Calculated properties

compound & symmetry & system & method & remark & result \\
\hline
Rh2Co5RuNi4 & Cm & - & PBEsol & doubtful: it relaxed to a cell whose proportions differ from the given one's by over 8% & density of states within about 0.4 eV of the Fermi level 1.272 states/eV per atom; spin polarisation near the Fermi level -24.89 %; largest spin moment on one atom 1.768 μB; energy of mixing from RhCo3Ni2 and RhRu3Ni2 in the Amm2 structure 20.79 meV/atom \\
Ga₄Al₃P₃As₄ & R3m, #160 & neutral V_As center (site 3 of 4), simulation box of 42 atoms & LDA & doubtful: the moment doesn't fit the electron count, so bands are partly filled on this k-mesh & net spin moment of the cell 0.778 μB; largest spin moment on one atom 0.062 μB \\
Y₃Se₂S₂ & C2/m, #12 & - & MACE-MPA-0 (machine-learned potential) & - & shear modulus (Hill average) 31.38 GPa; Young's modulus (Hill average) 77.27 GPa; Poisson's ratio (Hill average) 0.231; longitudinal speed of sound in a polycrystal 4.474 km/s; transverse speed of sound in a polycrystal 2.645 km/s; elastic Debye temperature 295.0 K \\
Fe₃Ni₅ & Cmmm, #65 & Mo_Fe center (next to 4 Fe and 8 Ni), 1/12 substitution & r2SCAN+rVV10 & doubtful: it includes the strain energy of another functional's geometry & substitution energy 1.04 eV \\
MgAg₆Al & P4/mmm, #123 & Cd_Al center, 1/4 substitution & PBEsol & - & substitution energy 0.15 eV \\
ScZr₄N₅ (110) & I4/m, #87 & film 20.3 angstroms in thickness & PBEsol & - & surface energy 2.40 J/m2 \\
ZrTi₄Pt₃Si₈ & Pm, #6 & Pd_Pt center (site 2 of 3), 1/6 substitution & PET-OMat-S (machine-learned potential) & - & substitution energy 0.17 eV \\
Zr₅GaSn₂ & C2/c, #15 & neutral Zr_Sn center, 32-atom supercell, elemental reference states & r2SCAN & - & formation energy 2.36 eV \\
YHBrI & P3̄m1, #164 & 2D sheet, 1L & HSE06+D3 & - & calculated band gap 4.42 eV \\
CdZnS₂ (100) & Pmn2₁, #31 & film 7.9 angstroms in thickness & PBEsol & - & calculated band gap 2.17 eV \\
Ir₂CoPt (110) & P4mm, #99 & film 3.8 angstroms in thickness & vdW-DF2 & - & magnetic moment 0.36 μB/atom \\
Y₃Sn₇ & Cmmm, #65 & - & r2SCAN+SOC & doubtful: it includes the strain energy of another functional's geometry & formation energy -0.57 eV/atom \\
Sn2HgBi2 & P4/mbm & - & vdW-DF-cx & - & density of states within about 0.2 eV of the Fermi level 0.483 states/eV per atom \\
Sr2Pb2SiGe & Pmn21 & - & HSE06 & - & density of states within about 0.4 eV of the Fermi level 0.390 states/eV per atom \\
Se₃S₅ & P1, #1 & - & HSE06+D3(BJ) & doubtful & hole mass (harmonic mean over directions) 0.372 m_e \\
α-Bi₂Se₃ & - & Ta_Bi center, 1/14 substitution & r2SCAN & doubtful: the moment doesn't fit the electron count, so bands are partly filled on this k-mesh & net spin moment of the cell 1.5 μB; largest spin moment on one atom 0.795 μB \\